With PBEsol, we obtain for Ge3C (space group P-4m2) a bulk modulus B of 102 GPa. With PBEsol, we obtain for orthorhombic ZnNiRuTi (space group Pmmm) (using the ScRuNiZn cell parameters) a magnetic moment of 0.00 Bohr magnetons per atom. With r²SCAN, we obtain for orthorhombic GaIn3Sb4 (space group Amm2) an enthalpy of formation of -0.22 eV atom⁻¹. Calculations on monoclinic AlGaSc2N4 (space group C2/m) with PET-OMat-S+D3(BJ) (machine-learned potential) yield an enthalpy of formation of -1.41 eV atom⁻¹. Calculations on orthorhombic VSe2 (space group Pnma) (using the HfSe2 cell parameters) with r²SCAN yield an electronic density of states near the Fermi level (within about 0.4 eV) of 0.661 states/eV per atom, a spin polarisation near the Fermi level of 23.88 % and a highest spin magnetic moment among all atomic sites of 2.082 μB. With BLYP, we obtain for Na2HgSiSe4 (space group I-42m) a lowest optical phonon frequency at Γ (imaginary shown as negative) of 30.29 cm-1. With PET-OMat-S (machine-learned potential), we obtain for monoclinic V3Ba2O9 (space group P21) (+0.75% uniaxial deformation along [001]) a lowest optical phonon frequency at Γ (imaginary shown as negative) of 54.78 cm-1. With PBEsol, we obtain for rhombohedral NbKO3 a lowest optical phonon frequency at Γ (imaginary shown as negative) of 179.4 cm-1, an average lattice thermal conductivity at 300 K of 8.808 W/m-K, a phonon thermal conductivity perpendicular to the c-axis at 300 K of 9.122 W/m-K, a c-axis component of the lattice thermal conductivity tensor at 300 K of 8.181 W/m-K and a κl,avg (300 K, no isotope scattering) of 8.858 W/m-K. As measured, NbKO3 (orthorhombic, Amm2) has a thermal conductivity of 4 W/(m K).